First-principles data

## CsLi3Ca4Br12 (space group Im-3)
r2SCAN+rVV10 results
E above hull: 36 meV/atom
E_coh: 3.70 eV per atom
theoretical density: 3.53 g/cm^3